DFT results

HSE03 predicts that Pd8TeSe (space group C2) (+2% biaxial strain in the (001) plane, other dimensions held) has an average DOS within approximately ±0.2 eV of the Fermi level of 0.505 states/eV per atom. OFR2 predicts that InSb (space group C2/m) has an average DOS within approximately ±0.2 eV of the Fermi level of 0.526 states/eV per atom and an average electron speed at the Fermi level of 11.32 10⁵ m/s.